DFT results

Calculations on P at the Te position (P<sub>Te</sub>) (site 2 of 2) in Cu<sub>2</sub>CdSnSeTe<sub>3</sub> (#8) (16.7% P doping) with BLYP yield a theoretical E<sub>LUMO</sub> − E<sub>HOMO</sub> of 0.000 eV. Calculations on Cu at the Pb position (Cu<sub>Pb</sub>) in Pb<sub>3</sub>Ga<sub>3</sub>Ge<sub>2</sub>SbO<sub>14</sub> (#150) (sublattice concentration 1/6) with DD-r2SCANH yield a theoretical E<sub>LUMO</sub> − E<sub>HOMO</sub> of 4.029 eV, a net spin magnetisation per cell of 1 μ_B and a largest atomic spin magnetic moment of 0.783 μ_B. Calculations on Ga3AlSb4 (Pm) with PBEsol yield a theoretical E<sub>LUMO</sub> − E<sub>HOMO</sub> of 0.106 eV. Calculations on Cu<sub>2</sub>ZnGeTe<sub>4</sub> (#82) with optB88-vdW yield a theoretical E<sub>LUMO</sub> − E<sub>HOMO</sub> of 0.000 eV. Calculations on Fe at the Mg position (Fe<sub>Mg</sub>) in Mg<sub>2</sub>InCr<sub>3</sub>S<sub>8</sub> (#166) (sublattice concentration 1/4) with HSE06 (remark: not the ground state) yield a theoretical E<sub>LUMO</sub> − E<sub>HOMO</sub> of 1.342 eV, a net spin magnetisation per cell of 22 μ_B and a largest atomic spin magnetic moment of 3.541 μ_B. Calculations on Zn at the Ga position (Zn<sub>Ga</sub>) in KGaSb<sub>4</sub> (#62) (sublattice concentration 1/8) with HSE06 yield a theoretical E<sub>LUMO</sub> − E<sub>HOMO</sub> of 0.000 eV. Calculations on a neutral In vacancy (V<sub>In</sub>) in FrInO<sub>2</sub> (#122) (supercell size: 32 atoms) with HSE06 yield a theoretical E<sub>LUMO</sub> − E<sub>HOMO</sub> of 0.000 eV, a net spin magnetisation per cell of 3 μ_B and a largest atomic spin magnetic moment of 0.590 μ_B. Calculations on Sb at the Zn position (Sb<sub>Zn</sub>) (site 4 of 4) in HgZn<sub>2</sub>Te<sub>3</sub> (#6) (sublattice concentration 1/8) with r2SCAN+rVV10 yield a theoretical E<sub>LUMO</sub> − E<sub>HOMO</sub> of 0.000 eV. With r2SCAN, we obtain for Mg substituting for Si (site 4 of 11) in Ge3Si11 (Cm) (9.09% Mg) a theoretical E<sub>LUMO</sub> − E<sub>HOMO</sub> of 0.000 eV. Calculations on Al at the Sn position (Al<sub>Sn</sub>) (site 2 of 3) in Sn<sub>3</sub>Ge<sub>4</sub>Se<sub>2</sub>Te<sub>5</sub> (#8) (sublattice concentration 1/9) with PBEsol yield a theoretical E<sub>LUMO</sub> − E<sub>HOMO</sub> of 0.000 eV. Calculations on a neutral P vacancy (next to 3 B and 1 Ga) in Ga2BP3 (P3m1) (24-atom cell) with PBEsol yield a theoretical E<sub>LUMO</sub> − E<sub>HOMO</sub> of 0.165 eV. With r2SCAN0, we obtain for neutral Ge on the Si site (Ge<sub>Si</sub>) (site 2 of 3) in Sn<sub>6</sub>Ge<sub>7</sub>Si<sub>3</sub> (#6) (supercell size: 32 atoms) a theoretical E<sub>LUMO</sub> − E<sub>HOMO</sub> of 0.000 eV. With PBE0, we obtain for Cl at the O position (Cl<sub>O</sub>) (5-fold site) in Rb<sub>2</sub>Sb<sub>2</sub>Al<sub>2</sub>O<sub>7</sub> (#164) (sublattice concentration 1/14) a theoretical E<sub>LUMO</sub> − E<sub>HOMO</sub> of 2.218 eV, a net spin magnetisation per cell of 1 μ_B and a largest atomic spin magnetic moment of 0.497 μ_B. Calculations on Re at the Nb position (Re<sub>Nb</sub>) in wolframite-type ScNbO<sub>4</sub> (#13) (12.5% Re doping) with HISS yield a theoretical E<sub>LUMO</sub> − E<sub>HOMO</sub> of 2.790 eV, a net spin magnetisation per cell of 2 μ_B and a largest atomic spin magnetic moment of 1.087 μ_B. Calculations on Cd at the Cu position (Cd<sub>Cu</sub>) in CuSnSb (#216) (sublattice concentration 1/8) with PBEsol yield a theoretical E<sub>LUMO</sub> − E<sub>HOMO</sub> of 0.000 eV. With HSE06, we obtain for a neutral Sn vacancy in SnSi11 (C222) (48-atom cell) a theoretical E<sub>LUMO</sub> − E<sub>HOMO</sub> of 0.000 eV.